r²SCAN+rVV10 predicts that TeO₂ (100) on Ba₄As₂O (001) has a work of separation of 1.84 J/m², a smallest cross-interface atomic separation of 2.50 Å and an interface dipole potential step ΔV of -0.0372 eV.
HSE06 + spin-orbit coupling predicts that Al0.4375Ga0.5625As/GaAs on GaAs(001) has a band offset CBM(second layer) − CBM(first layer) of -0.359 eV, a band offset VBM(first layer) − VBM(second layer) of -0.252 eV, a theoretical Eg(first layer) of 1.92 eV and a theoretical Eg(second layer) of 1.30 eV.
r²SCAN+rVV10 with HSE06 band edges gives SiS₂ (010)/BaSnO₃ (110) a band offset VBM(film) − VBM(substrate) of 0.348 eV and a band offset CBM(film) − CBM(substrate) of 1.64 eV.
r²SCAN+rVV10 gives the Sb (0001)/rutile-type SnO₂ (100) interface (remark: this method failed a lab check: a work of adhesion's change between two substrates) a work of separation of 0.420 J/m² and an adhesion work (no more than twice the surface energy of the metal) of 0.419 J/m².
r²SCAN+rVV10 gives Nb₃Te₄ (101̄0) on Cu (110), fit 4 a work of separation of 1.82 J/m², a smallest cross-interface atomic separation of 2.49 Å and a contact potential difference (CPD) of -0.773 eV.
r²SCAN+rVV10 with HSE06 band edges predicts that Ba₄Sb₂O (001)/Si (110), fit 2 has a band offset VBM(film) − VBM(substrate) of -0.464 eV and a band offset CBM(film) − CBM(substrate) of -0.624 eV.
r²SCAN+rVV10 gives MnPt (110) on hexagonal CdS (101̄0) a smallest cross-interface atomic separation of 2.36 Å and an interface dipole potential step ΔV of -0.354 eV.
r²SCAN+rVV10 gives SrY₂O₄ (001) on Ge₃N₄ (101̄0) a work of separation of 1.64 J/m², a smallest cross-interface atomic separation of 1.77 Å and an interface dipole potential step ΔV of -1.19 eV.
r²SCAN+rVV10 predicts that Fm-3m LaBi(100) on P-4m2 CdZnTe2(100) [zincblende (110)] (remark: this method failed a lab check: work of separation) has a work of separation of 0.494 J/m².
r²SCAN+rVV10 gives AuSn₄ (010) on BaZrN₂ (001) a smallest cross-interface atomic separation of 2.14 Å and an interface dipole potential step ΔV of 2.03 eV.
r²SCAN+rVV10 with HSE06 band edges predicts that MgO (100)/BiOF (001) has a band offset VBM(film) − VBM(substrate) of 1.14 eV and a band offset CBM(film) − CBM(substrate) of 3.63 eV.
r²SCAN+rVV10 with HSE06 band edges gives InP (110) covered by Ag (110) (remark: this method failed a lab check: a barrier's change between two metals on one substrate) an electron barrier height of 0.540 eV and a hole barrier height of 0.842 eV. When Ag on InP is measured, the Schottky barrier for electrons is 0.54 eV ((110) face, 300 K, n-type, vacuum-cleaved surface, C-V) and the Schottky barrier for holes is 0.81 eV ((100) face, 300 K, p-type, chemically etched surface, photoresponse).